Calculated properties

## LuHBrI (P-3m1), P-3m1 atomic arrangement with 15% mixed pairs
rev-vdW-DF2 results
E_rel (reference: P-3m1 ordering, 10% unlike pairs): 0.664 meV atom⁻¹